First-principles data

## rhombohedral YKTe2 (space group R-3m), (10-14)-oriented surface
r2SCAN+rVV10 results
E_vac − E_VBM (semilocal DFT): 4.73 eV
EA (semi-local DFT): 3.14 eV

## Cs2Sc9Te12 (space group P-31m)
r2SCAN+rVV10 results
mean atomic volume: 31.5 Å^3/atom

## triclinic chromium tritelluride (space group P-1)
r2SCAN+D4 results
energy per unit area required to peel a layer from the bulk: 16.9 meV/Å^2
exfoliation energy per unit area without the van der Waals term: 4.7 meV/Å^2

## orthorhombic Al2Tb3Pr3Br6 (space group Fmmm)
vdW-DF2 results
remark: 4f moments left out
net magnetic moment μ: 0.00 μ_B/atom

## Zr5N7 (space group C2/m)
r²SCAN results
ρ_calc: 6.31 g/cm³
formation energy with respect to competing phases: 150 meV per atom
cohesive energy Ec: 6.77 eV per atom
DOS at the Fermi level: 0.26 per eV per atom

## alpha-Al2O3 (space group R-3c)
r²SCAN results
ρ_calc: 3.99 g/cm³
formation energy with respect to competing phases: -313 meV per atom
cohesive energy Ec: 6.45 eV per atom
lab value: density = 4 g/cm³ (corundum, ruby), cohesive energy = 6.326 eV per atom (α, 0 K, from formation enthalpies)

## orthorhombic magnesium silicon nitride
HSE06 with spin-orbit coupling where it matters, over all directions results
conduction-band effective mass: 0.37 m₀

## rhombohedral InCu21Rh6RuMg13 (space group R3)
r²SCAN results
formation energy: -0.19 eV per atom